- Ta7Nb5 [Cmmm, orthorhombic], Cr replacing Nb (site 3 of 3), 1 in 10: r2SCAN+SOC density of electronic states g(E) within roughly 0.4 eV on either side of the Fermi level 1.298 states/eV per atom